{"formula": "V_O + H near the interface of a-Al₂O₃ on a-InGaZnO₄", "case": "z = 2.0 Å into amorphous Al₂O₃, with z = 0 at interface 2", "xc": "r2SCAN", "remark": "one site in one model; a lower structure may be missing; the passivant doesn't stay bonded at the defect; includes a wider rearrangement of the stack; not checked against measurements", "E_b(H) at constant q = +2 (vs. free H atom, E_b > 0 means bound) [eV]": 1.22}
{"formula": "clean Cu(111) surface", "case": "(dimethylamino)trimethylsilane adsorbed, supercell area of 0.88 nm²", "xc": "r²SCAN+rVV10", "energy change on adsorption of the intact molecule (negative if bound) [eV]": -0.93}
{"formula": "amorphous SiO2 with 4.1 OH per nm²", "case": "MoO2Cl2 adsorbed on a full inhibitor layer of pyridine (bound by pyridine → pyridine*; 2.1 per nm²), less one molecule per cell,, 1.45 nm² cell", "xc": "HSE06-D3(BJ)//r²SCAN+rVV10", "remark": "not checked against measurements; one patch of a glass that a learned potential made; the slab has a lower form", "energy change on adsorption of the intact molecule (negative if bound) [eV]": -1.16}
{"formula": "layered hexagonal Al₀.₇₅Sc₀.₂₅N alloyed with Ga (25% of the cation sublattice), flat layers imposed", "case": "zero pressure, one Al₂₄Sc₁₂Ga₁₂N₄₈ SQS", "xc": "LDA", "remark": "not checked against measurements", "relative energy with respect to the wurtzite phase [meV per formula unit]": 148.8}
{"formula": "gas-phase dissociative electron attachment e⁻ + Rh(acac)3 → Rh(acac)2 + acac⁻", "case": "acac: acetylacetonato", "xc": "B2GP-PLYP-D3(BJ)//ωB97X-D3(BJ)", "remark": "not checked against measurements", "0 K thermochemical threshold energy [eV]": 0.32}
{"formula": "monoclinic hafnium(IV) oxide", "case": "N substituting for O adjacent to H in an interstitial position (N_O–Hᵢ), at the O site with 3 Hf neighbors (average distance 2.08 Å), spin moment 1 μB in the +3 charge state and 0 μB in the +2 charge state, with the +2 charge state in a metastable structure", "xc": "DD-r²SCAN", "remark": "one charge is never the lowest (negative U); it has rearranged away from the named sites; the pair isn't bound at some charges; such values missed their lab check", "luminescence band width at 0 K for capture of an electron by the defect with charge +3 [eV]": 0.46}
{"formula": "gas-phase proton-transfer reaction MoO₂I₂ + HCOOH → MoO₂(HCOO)I + HI", "xc": "r²SCAN-D4//ωB97X-D3(BJ)", "remark": "the same calculation in ωB97M-V missed its lab check on transition metals' reaction enthalpies", "enthalpy of reaction at 298 K [kJ/mol]": 25.6}
{"formula": "initially bare Si0.5Ge0.5(100), with buckled dimers (p(2×2)), after adsorbing 16.3 F per nm²", "case": "removal of one surface atom as SiF4(g), cell area 1.23 nm²", "xc": "RPBE//r²SCAN+rVV10", "remark": "not checked against measurements; a rebuilt layer, which a real surface needn't reach; an upper bound; one random arrangement of the alloy", "E_rem, lowest value among the sites found, any ligands sourced from the surface [eV]": 0.26}
{"formula": "a Si dangling bond (backed by three N) near the interface of Si3N4 on the polar faces of Al0.25Ga0.75N", "case": "1.0 Å into the amorphous Si3N4 from interface 2, the N face, (000-1), of Al0.25Ga0.75N against Si3N4", "xc": "HSE06", "remark": "one site in one model; this method missed its lab check", "Fermi level above the amorphous Si₃N₄ VBM at which charge states 0 and -1 have equal formation energy [eV]": 2.91, "trap depth below the conduction band of amorphous Si₃N₄, 0/-1 transition [eV]": 1.53}
{"formula": "surface reaction BOC(CH₃)(CHC(CH₃)(O))(ads) → acac(ads) + B(ads) on Rh(211)", "case": "acac: acetylacetonate", "xc": "optB88-vdW//rev-vdW-DF2", "remark": "not checked against measurements", "reaction energy at infinite separation of the adsorbed species [eV]": 0.45}
{"formula": "the gas-phase dissociation SiMe2Br⁻ → SiMe2⁻ + Br", "xc": "ωB97M-V//ωB97X-D3(BJ)", "remark": "not checked against measurements", "dissociation energy at 0 K [eV]": 4.34}
{"formula": "an extra Al atom in amorphous TiO2", "case": "Fermi level at mid-gap", "xc": "r2SCAN", "remark": "not checked against measurements; a learned potential made the glass", "minimum-energy charge state q [e]": 3}
{"formula": "indium gallium oxide (amorphous, 3 In per 1 Ga)", "case": "O atom (bonded to 2 In and 1 Ga; 3.54 Å from the defect) at interstitial H (charge +1; as a hydroxyl; nearest metals In at 2.6 Å, In at 2.7 Å, In at 2.8 Å, In at 2.9 Å and In at 3.0 Å)", "xc": "r2SCAN", "remark": "not checked against measurements; a learned potential made the glass; includes a lasting rearrangement of the glass; without the cell's charged background, about 0.2 eV higher per unit of positive charge; with the core hole its sign may differ", "initial-state ΔBE(O 1s) vs. the O mean in the defect-free film [eV]": 0.03, "initial-state contribution to the O 1s binding energy shift, referenced to the same atom with no defect present [eV]": 0.11}
{"formula": "GaN (gallium mononitride)", "sg": "P6₃mc", "case": "inversion domain boundary of the type IDB* on (10-10), ε_⊥ = −3% (tension positive), energies as enthalpies at the resulting constant normal stress", "xc": "PBEsol on r²SCAN geometries", "remark": "not checked against measurements", "planar fault energy [mJ/m²]": 370}
{"formula": "H penetration into NiSi(111) (Ni/Si termination)", "case": "axes b < a < c, 1.3 H atoms/nm², from its most stable site up to 2.15 Å deep to that 2.15 to 4.3 Å deep", "xc": "rev-vdW-DF2", "remark": "not checked against measurements", "overall activation energy (no ZPE) [eV]": 0.40, "ΔZPE‡ [eV]": -0.01, "pre-exponential factor k_0 of the rate coefficient at 300 °C [s⁻¹]": 9.7e+12}
{"formula": "a single Ru adatom on bare InP(110)", "case": "including any reaction with the surface", "xc": "r²SCAN+rVV10", "remark": "this method missed its lab check; an atom lies within the surface; it reacts with the surface, and a lower structure may well be missing", "single-atom adsorption strength relative to the gas-phase atom (higher = more strongly bound) [eV]": 4.22}